{"formula": "LaRh2Sn2", "sg": "I4/mmm", "xc": "r2SCAN", "principal EFG component V_zz at the La site [×10²¹ V/m²]": -5.25, "lanthanum electric field gradient (EFG) asymmetry parameter": 0.00, "La quadrupolar coupling constant C_Q (absolute value) [MHz]": 26.1, "La NQR frequency ν_NQR (highest line) [MHz]": 5.60, "principal EFG component V_zz at the Rh site [×10²¹ V/m²]": -3.49, "rhodium electric field gradient (EFG) asymmetry parameter": 0.00}
{"formula": "monoclinic Br1 Nd3 S8 Si2", "sg": "C2/c", "xc": "r2SCAN", "principal EFG component V_zz at the Si site [×10²¹ V/m²]": -0.88, "silicon electric field gradient (EFG) asymmetry parameter": 0.17, "principal EFG component V_zz at the Br site [×10²¹ V/m²]": -14.3, "bromine electric field gradient (EFG) asymmetry parameter": 0.14, "Br quadrupolar coupling constant C_Q (absolute value) [MHz]": 106, "Br NQR frequency ν_NQR (highest line) [MHz]": 53.4}
{"formula": "monoclinic C14H13NO7", "sg": "P21", "xc": "r2SCAN+rVV10", "principal EFG component V_zz at the N site [×10²¹ V/m²]": -2.48, "nitrogen electric field gradient (EFG) asymmetry parameter": 0.14, "N quadrupolar coupling constant C_Q (absolute value) [MHz]": 1.23, "N NQR frequency ν_NQR (highest line) [MHz]": 0.964}
{"formula": "Sc5Al2Bi", "sg": "I4/mcm", "xc": "r2SCAN", "principal EFG component V_zz at the Al site [×10²¹ V/m²]": -1.50, "aluminum electric field gradient (EFG) asymmetry parameter": 0.56, "Al quadrupolar coupling constant C_Q (absolute value) [MHz]": 5.33, "Al NQR frequency ν_NQR (highest line) [MHz]": 1.51, "principal EFG component V_zz at the Bi site [×10²¹ V/m²]": -21.3, "bismuth electric field gradient (EFG) asymmetry parameter": 0.00}
{"formula": "tetragonal Hf3 Mn1 Ru4", "sg": "P4/mmm", "xc": "r2SCAN", "principal EFG component V_zz at the Mn site [×10²¹ V/m²]": -0.39, "manganese electric field gradient (EFG) asymmetry parameter": 0.70, "Mn quadrupolar coupling constant C_Q (absolute value) [MHz]": 3.13, "Mn NQR frequency ν_NQR (highest line) [MHz]": 0.870}
{"formula": "CsIBr4", "sg": "C2/c", "xc": "r2SCAN+rVV10", "principal EFG component V_zz at the Cs site [×10²¹ V/m²]": 3.48, "cesium electric field gradient (EFG) asymmetry parameter": 0.68, "Cs quadrupolar coupling constant C_Q (absolute value) [MHz]": 0.289, "Cs NQR frequency ν_NQR (highest line) [MHz]": 0.059, "principal EFG component V_zz at the I site [×10²¹ V/m²]": -155, "iodine electric field gradient (EFG) asymmetry parameter": 0.01}
{"formula": "monoclinic Ca1 La2 Sr1 Te4", "sg": "P2/m", "xc": "r2SCAN+rVV10", "principal EFG component V_zz at the Sr site [×10²¹ V/m²]": 0.20, "strontium electric field gradient (EFG) asymmetry parameter": 0.51, "Sr quadrupolar coupling constant C_Q (absolute value) [MHz]": 1.50, "Sr NQR frequency ν_NQR (highest line) [MHz]": 0.245, "principal EFG component V_zz at the Ca site [×10²¹ V/m²]": 0.06, "calcium electric field gradient (EFG) asymmetry parameter": 0.03}
{"formula": "tetragonal Al2 Rh3 Zn1", "sg": "P4/mmm", "xc": "r2SCAN", "principal EFG component V_zz at the Zn site [×10²¹ V/m²]": 0.18, "zinc electric field gradient (EFG) asymmetry parameter": 0.00, "Zn quadrupolar coupling constant C_Q (absolute value) [MHz]": 0.519, "Zn NQR frequency ν_NQR (highest line) [MHz]": 0.156, "principal EFG component V_zz at the Al site [×10²¹ V/m²]": 0.01}
{"formula": "hexagonal Ge1 Mn3 Ta2", "sg": "P63/mmc", "xc": "r2SCAN", "principal EFG component V_zz at the Ta site [×10²¹ V/m²]": -4.83, "tantalum electric field gradient (EFG) asymmetry parameter": 0.00, "Ta quadrupolar coupling constant C_Q (absolute value) [MHz]": 370, "Ta NQR frequency ν_NQR (highest line) [MHz]": 79.3, "principal EFG component V_zz at the Mn site [×10²¹ V/m²]": -3.68, "manganese electric field gradient (EFG) asymmetry parameter": 0.87}
{"formula": "CsRbIn2Cl8", "sg": "I-4", "xc": "r2SCAN+rVV10", "principal EFG component V_zz at the Cs site [×10²¹ V/m²]": -0.03, "cesium electric field gradient (EFG) asymmetry parameter": 0.00, "Cs quadrupolar coupling constant C_Q (absolute value) [MHz]": 0.0025, "Cs NQR frequency ν_NQR (highest line) [MHz]": 0.0005, "principal EFG component V_zz at the Rb site [×10²¹ V/m²]": 0.102, "rubidium electric field gradient (EFG) asymmetry parameter": 0.00}
{"formula": "tetragonal Cu1 La1 Y1 Zn1", "sg": "P4mm", "xc": "r2SCAN", "principal EFG component V_zz at the La site [×10²¹ V/m²]": -6.60, "lanthanum electric field gradient (EFG) asymmetry parameter": 0.00, "La quadrupolar coupling constant C_Q (absolute value) [MHz]": 32.9, "La NQR frequency ν_NQR (highest line) [MHz]": 7.05, "principal EFG component V_zz at the Y site [×10²¹ V/m²]": 3.15, "yttrium electric field gradient (EFG) asymmetry parameter": 0.00}
{"formula": "orthorhombic Ca1 Co1 N4 Nb2", "sg": "Cmcm", "xc": "r2SCAN", "principal EFG component V_zz at the Ca site [×10²¹ V/m²]": 2.66, "calcium electric field gradient (EFG) asymmetry parameter": 0.19, "Ca quadrupolar coupling constant C_Q (absolute value) [MHz]": 2.62, "Ca NQR frequency ν_NQR (highest line) [MHz]": 0.560, "principal EFG component V_zz at the Co site [×10²¹ V/m²]": 4.36, "cobalt electric field gradient (EFG) asymmetry parameter": 0.32}